Calculated properties

[HSE06 ΔSCF on r²SCAN+rVV10 geometries] (101) surface of α-cristobalite SiO2 with a single-silanol density of 4.9 nm⁻², N atom (in Cl3H2NTa; bonded to 2 H and Ta) of the adsorbed product of the step O-TaCl4* + NH3 → O-TaCl3(NH2)* + HCl (earlier: TaCl5 binds at O-H and loses Cl as HCl), adsorption density 0.61 nm⁻² (remark: not checked against measurements; the product may have lower forms): core-level N 1s binding-energy shift (relative to N bonded to 3 H in gaseous NH3) = -0.91 eV
[rev-vdW-DF2 on r²SCAN+rVV10 geometries] amorphous GeS2, one triplet O2 molecule, at one cell's lowest site, centred 3.74 Å from the nearest atom of the undisturbed glass, closest contact O to S 3.37 Å (remark: not checked against measurements; a learned potential made the glass; the search can miss sites where the gas takes an electron or reacts): solution energy (from the free gas, negative if bound) = -0.25 eV
[LAK on r²SCAN geometries] amorphous Ga-Zn mixed oxide with a molar Ga-to-Zn ratio of 1:1, O atom (bonded to 2 Ga and 1 Zn at 1.81 to 1.93 Å), melt-quench model no. 6, without defects (remark: such values missed their lab check; a learned potential made the glass): quadrupole coupling C_Q of ¹⁷O = 4.36 MHz
[r²SCAN with HSE06 band edges] TiZrPb2O6 in R3m, cobalt interstitial, dopant-favourable growth limit, μ_Co − μ_Co(elemental) = 0 eV (remark: a lower state may be missing; not checked against measurements): formation energy with Fermi level at valence band top (charge -1) = 6.04 eV, formation energy with Fermi level in mid gap = 1.01 eV
[PBEsol] ZnO, migration of the bromine interstitial, path: the lowest for long-range travel, charge -1 (remark: a rival form or path lies close; not checked against measurements): migration volume (positive if pressure raises the barrier) = -5.8 Å³, slope of the migration barrier with tensile biaxial strain in the (001) plane = -27 meV/%, slope of the migration barrier with tensile strain under uniaxial stress along [100] (minimum over orientations) = -23 meV/%, slope of the migration barrier with tensile strain under uniaxial stress along [100] (maximum over orientations) = 23 meV/%
[LC-ωPBE-D3(BJ)/SMD//B3LYP-D4] aqueous-phase Ti–O bond scission in the TiO2 cluster model Ti(OH)3-OTi(OH)3 by HO2⁻ without O–O cleavage in the anion, microsolvated by 3 extra waters, 1 mol/L etchant, metal binds the entering ligand first (remark: this method missed its lab check; in ωB97M-V/SMD it lies below a neighboring minimum, so is no barrier from that side; includes the metal's uptake of water; the metal may hold too few waters; forms with a further bridge, which can be much lower, were left out): Gibbs energy of the third transition state relative to the separated reactants (H transfer, 25 °C) = -46.5 kJ/mol
[harmonic transition-state theory on RPBE//rev-vdW-DF2] HCOOH* → CHOH* + O* step on ruthenium(0001) carrying 1.9 preadsorbed 1,3-cyclohexadiene (chd) molecules per nm², 1.59 nm² cell, chd: 1,3-cyclohexadiene (remark: an adsorbed state may be short-lived): log10 of the backward rate constant in s⁻¹ (300 °C, per site at unit coverages) = 2.4
[HSE06 on r²SCAN+rVV10 geometries] tetragonal (P42/nmc) Hf0.75Zr0.25O2 with Al on 12.5% of the cation sites and compensating vacancies on 3.12% of the O sites, stress-free, one quasi-random Hf21Zr7Al4O62 cell (remark: not checked against measurements; the tetragonal cell is distorted, and is tetragonal only on average): highest filled level relative to the polar Pca21 phase's (aligned at the anions) = 0.09 eV, lowest empty level relative to the polar Pca21 phase's (aligned at the anions) = 0.24 eV
[B2GP-PLYP-D3(BJ)//ωB97X-D3(BJ)] gas-phase dissociative ionization e⁻ + Co(EtCp)(OH) → Co(EtCp)⁺ + OH + 2 e⁻ (remark: not checked against measurements): thermochemical threshold energy at 0 K = 10.79 eV
[DD-PBE0 on HSE06 geometries] alpha-Al2O3 in R-3c, zinc dopant on an aluminum site adjacent to the aluminum vacancy, charge -2, spin 1, about C1 symmetry, nucleus: Al with 6 O at 1.83 to 1.96 Å, 4.66 Å from the atom with the most spin (remark: the isotropic part lacks core polarization): isotropic ²⁷Al hyperfine coupling a = -10.6 MHz, axial ²⁷Al hyperfine coupling b (A∥ = a + 2b) = 0.68 MHz
[PW6B95-D3(BJ)//ωB97X-D3(BJ)] GaF3 + Si2Cl6 → Ga(SiCl3)F2 + SiCl3F (silylation, gas phase) (remark: not checked against measurements): reaction enthalpy at 298 K = -95.7 kJ/mol
[PBEsol on rescaled r²SCAN geometries] Co in Fm-3m, C-N pair (interstitial C and interstitial N), supercell of 108 sites, pair distance 3.70 Å, 1 shared host neighbour, C with 6 and N with 6 neighbouring Co (remark: not checked against measurements): binding energy (positive if they attract) = -0.187 eV
[r²SCAN] Ag→Ir substitution (Ag in place of Ir) at the Σ3 (112)[1-10] symmetric tilt GB in CsCl-structure IrAl, preferred segregation site, areal solute density 1/0.88 nm⁻²: shortest Ag-Al distance from the solute = 2.58 Å, shortest Ag-Ir distance from the solute = 2.74 Å, Bader charge of the Ag solute = -0.83 e, Voronoi volume of the Ag solute = 14.5 Å³
[DD-r²SCAN + one-dimensional multiphonon theory with HSE06 coupling] monoclinic ZrO2, lead dopant on a zirconium site, spin magnetic moments of 1 and 0 μB in charge states -1 and -2, respectively (remark: one charge is never the lowest (negative U); such values missed their lab check badly, and real capture can be far faster): direct multiphonon capture cross-section at 300 K (electron capture at charge -1) = 2.6e-22 cm²
[ωB97M-V//ωB97X-D3(BJ)] gas-phase dissociative ionization e⁻ + Mo(CO)4(py) → Mo(CO)3(py) + CO⁺ + 2 e⁻, py: pyridine (remark: not checked against measurements): thermochemical threshold energy at 0 K = 15.66 eV
[r²SCAN+rVV10] monoclinic (P21/c) ZrO2 with Mg on 6.25% of the cation sites and Mo on 6.25% of the cation sites, stress-free, one quasi-random Zr28Mg2Mo2O64 cell (remark: not checked against measurements): mean optical permittivity = 5.06
[HSE06] O-vacancy defect close to the Al2O3-on-GaAs(001) interface (GaAs termination: As), 2.5 Å into the amorphous Al2O3 from interface 1, the upper As-terminated (001) face of GaAs against Al2O3, at a site bonded to 3 Al, Fermi level at the VBM of GaAs, against O2 molecules (remark: one site in one model; a lower structure may be missing; not checked against measurements): formation energy (charge +2) = 7.41 eV
[LAK on r²SCAN geometries] amorphous Ga-Zn mixed oxide with a molar Ga-to-Zn ratio of 5:1, Zn atom (bonded to 5 O at 1.89 to 2.44 Å), melt-quench model no. 3, without defects (remark: such values missed their lab check; a learned potential made the glass): quadrupole coupling C_Q of ⁶⁷Zn = -28.5 MHz
[RPBE//rev-vdW-DF2] SiH3Cl* → SiH3* + Cl* on Co/Si-terminated CoSi(100) with 1.9 Cp/nm² preadsorbed, in-plane cell area 1.56 nm² (remark: the barrier may be too high, as the path starts above the reactants' lowest state; the clean surface's value is doubtful; the clean surface's cell may differ in width): energy of the transition state less that on the clean surface, both relative to the gas = 0.23 eV
[r²SCAN+rVV10] α-In2Se3-prototype monolayer GaInSe2Te (top to bottom Se-In-Te-Ga-Se), reversed polarity, variable cell, referenced to the polar form with the fourfold metal below (remark: not checked against measurements; rough, as the gap is nearly or fully closed; the gap closes away from the polar form, so it's sensitive to the k-mesh): energy relative to the polar form = 281.18 meV per 5-atom cell
[RPBE on r²SCAN+rVV10 geometries] MFM capacitor at V = 0 (film: Pca21 Hf0.5Zr0.5O2 (111), both electrodes: Ru (0001)), 6 cation planes, ordered alloy film, hcp Ru strained in-plane to the film, monodomain with abrupt interfaces, P from cubic fluorite, top electrode's first atomic layer swapped entirely for Al, up-polarized (toward the top interface) (remark: not checked against measurements): shift of the top interface's electron barrier from the unmodified interface's = -0.58 eV
[r²SCAN+rVV10//rev-vdW-DF2] Pt(CH3)3Cp adsorbed on Si-terminated PtSi(011) (axes b < a < c) precovered with 5.7 I per nm², in-plane cell area 1.58 nm² (remark: the same calculation in rev-vdW-DF2 missed its lab check on clean surfaces; it binds differently on the clean surface): change in adsorption energy from the clean surface (positive if weaker) = 0.54 eV
[PBEsol on HSE06 geometries] GaAs, tungsten dopant on a gallium site, charge 0, spin 1/2, about D2d symmetry, nucleus: Ga with 4 As at 2.45 to 2.47 Å, 4.02 Å from the atom with the most spin, mean of 8 alike (remark: the ground state is unsure; the isotropic part lacks core polarization): isotropic ⁶⁹Ga hyperfine coupling a = 20.8 MHz, axial ⁶⁹Ga hyperfine coupling b (A∥ = a + 2b) = 1.47 MHz
[rev-vdW-DF2] single In atom adsorbed on the bare (001) surface of W2N in the tetragonal β-Mo2N structure (remark: the same calculation in r2SCAN+rVV10 missed its lab check on metal adatoms; the surface is metastable, as it has a lower form): adsorption energy from the free atom (negative if bound) = -3.186 eV